Simulation summary

Al₄Ga₃PtSr₂ (No. 115)
functional: DFT-r2SCAN
mean interband ε″ (800–2500 nm): 28